Calculated properties

transition-state theory on rev-vdW-DF2//r2SCAN+rVV10 gives bis(cyclopentadienyl)ruthenium adsorbed on Ru (0001), bare (1.01 nm² cell, gas at 10 Pa) (remark: this method missed its lab check on desorption; crowded by its periodic images; the adsorbed molecule has a nearly broken bond) a log10 of the fractional coverage of physisorbed or chemisorbed intact molecules in equilibrium with the gas at 250 °C, not counting reactions of 0.0. PBEsol + dilute-defect thermodynamics predicts that orthorhombic scandium monosilicide [Cmcm, orthorhombic] (0.2 at.% excess Si) (remark: the same calculation in r2SCAN missed its lab check on diffusion in compounds) has an effective activation energy for diffusion via Sc vacancies along the b axis at 300 °C (formation + migration) of 3.77 eV, an apparent b-axis diffusion activation energy at 300 °C, Sc antisite–vacancy complex mechanism, formation plus migration of 12.80 eV and an apparent activation energy for b-axis diffusion at 300 °C, Sc interstitial mechanism, formation plus migration of 8.53 eV. PBE0-D3(BJ)//ωB97X-D3(BJ) gives the reaction Co(CO)2(NO)(N2)(g) + e⁻ → Co(CO)2(NO)⁺(g) + N2(g) + 2e⁻ (remark: not checked against measurements) a 0 K thermochemical threshold energy of 8.14 eV. scalar-relativistic PBE0 gives the P + Tc system (two neutral atoms in free space) (lowest electronic state found, head-on collision, by centre-of-mass energy) (remark: not checked against measurements) a r_min at 1 eV of 1.643 angstrom, a r_min at 3 eV of 1.579 angstrom, a r_min at 10 eV of 1.442 angstrom, a r_min at 30 eV of 1.252 angstrom, a r_min at 100 eV of 1.006 angstrom and a r_min at 300 eV of 0.773 angstrom. optB88-vdW//rev-vdW-DF2 gives SiCH3 surface species on a NbSi2(10-12) slab with silicon termination (remark: the same calculation in rev-vdW-DF2 missed its lab check) a formation energy E_f with respect to gaseous CH4, SiH4 and H2 of -0.49 eV. optB88-vdW//r2SCAN+rVV10 gives the reaction Mo(MeCp)(CO)2(NO) → Mo(MeCp)(CO)(NO)* + CO (Mo(MeCp)(CO)2(NO) = dicarbonyl(methylcyclopentadienyl)(nitrosyl)molybdenum) at a full inhibitor layer of acetylacetone (enol) (bound by Hacac + NH2* → C5H7O2* + NH3; 3.4 per nm²) on a-Si3N4 with 4.3 NH2/nm² and 4.3 NH/nm² (1.16 nm² cell) (remark: not checked against measurements; from a constrained structure, not a true saddle; its edge-sharing tetrahedra may be unusually reactive; one patch of a glass that a learned potential made; the slab has a lower form) an apparent barrier (transition state vs. separated reactants) of 3.92 eV, a ΔE‡ (from the adsorbed state) of 4.74 eV and a shift of the transition-state energy by the inhibitor, inhibited less uninhibited surface, each at its best site of 3.66 eV. harmonic transition-state theory on optB88-vdW//rev-vdW-DF2 gives the reaction Mo(CH2CHCH2)2* + O* → Mo(CH2CHCH2)* + CH2CH(CH2)O* on the Mo(110) surface (remark: the same calculation in rev-vdW-DF2 missed its lab check on barriers; only an estimate, as no saddle converged) a log10 k_fwd (s⁻¹ per site, unit coverages) at 200 °C of -15.4, a log10 k_fwd (s⁻¹ per site, unit coverages) at 300 °C of -10.5, a log10 k_fwd (s⁻¹ per site, unit coverages) at 400 °C of -7.0 and a 300 °C reverse rate constant per site at unit coverages, log10(k/s⁻¹) of 9.2. PBE0-D3(BJ)/SMD//B3LYP-D4 predicts that breaking of the Si–O bond in the SiO2 model compound SiF3-OSiH3 by HF combined with HCl under aqueous conditions (3 further explicit waters, etchant at 1 mol/L, its parts already together, an alternative to the lowest path found, associative path) (remark: this method missed its lab check) has a Δ‡G at 25 °C (greatest increase from the reactants or any preceding local minimum) of 55.2 kJ/mol. DD-PBE0 predicts that interstitial H in non-crystalline In-Ga oxide of metal ratio In:Ga = 1:1 (180-atom sample no. 1) (remark: a learned potential made the glass; the activation energy is too high, to judge by measurements) has a long-range Em from the lowest-energy site in the +1 charge state of 1.45 eV. r2SCAN+rVV10 predicts that a wurtzite Al0.75Sc0.25N(0001) capacitor with short-circuited Cu(111) electrodes (8 cation planes thick, ordered alloy with zigzag chains of the rarer cation, fcc Cu strained to fit the film, abrupt single-domain model, at the interface that the polarization points away from) (remark: not checked against measurements) has a N(film)–Cu(electrode) contacts per unit interface area of 19.5 per nm², a shortest N(film)–Cu(electrode) distance of 2.07 angstrom, an average N–Cu contact length (N in the film, Cu in the electrode) of 2.19 angstrom, an Al(film)–Cu(electrode) contacts per unit interface area of 13.9 per nm², a shortest Al(film)–Cu(electrode) distance of 2.70 angstrom and an average Al–Cu contact length (Al in the film, Cu in the electrode) of 2.75 angstrom. B2GP-PLYP-D3(BJ)//ωB97X-D3(BJ) gives the gas-phase dissociative ionization e⁻ + S(OH)(OEt) → S(OH) + OEt⁺ (rearranged) + 2 e⁻ (remark: not checked against measurements) a 0 K thermochemical threshold energy of 8.97 eV. r2SCAN+rVV10 gives the reaction Si-CH3 + NH3 → Si-NH2 + CH4 of one molecule with one Si-CH3 bond in amorphous carbon-doped silicon oxide (SiCOH) with a methyl/Si molar ratio of one third (represented by Si30C10O55H30) (at one 1.83 Å bond picked for a low product, with the attacked Si bonded to 3 O and 1 C, and the leaving C to 3 H and 1 Si at angles of 109°, 112° and 113° to the bond, with the molecule beside it, before it reacts) (remark: the glass is a bond-switching model) a QTAIM charge of the attacked Si center of 3.15 e, an atoms-in-molecules (AIM) net charge of the leaving carbon of -0.69 e, a Bader charge of the molecule-derived N of -1.32 e and an atoms-in-molecules (AIM) net charge of the transferred hydrogen of 0.46 e.